Calculated properties

## CH2CH(CH2)NH2_ads → CH2CH(CH2)NH_ads + H_ads on aluminum-terminated NiAl(100)
harmonic transition-state theory on rev-vdW-DF2 results
remark: this method missed its lab check on barriers
log10 of the forward rate constant in s⁻¹ (200 °C): 2.1
log10 of the forward rate constant in s⁻¹ (300 °C): 4.0
log10 of the forward rate constant in s⁻¹ (400 °C): 5.4
log10 of the backward rate constant in s⁻¹ (300 °C, per site at unit coverages): -4.8

## reaction Co(Me-amd)2* → Co(CH3NC(CH2)NCH3)(Me-amd)* + H* on Si-terminated CoSi2(111) precovered with 6.1 I per nm², 1.49 nm² cell, Me-amd: N,N'-dimethylacetamidinate
harmonic transition-state theory on rev-vdW-DF2 results
remark: this method missed its lab check on clean surfaces' barriers; an adsorbed state may be short-lived; the surface itself rearranges; the search may have missed a lower arrangement of the layer; may be too fast, as any rise to the separated fragments isn't counted
log10 of the forward rate constant in s⁻¹ (200 °C): -8.9
log10 of the forward rate constant in s⁻¹ (300 °C): -5.4
log10 of the forward rate constant in s⁻¹ (400 °C): -2.9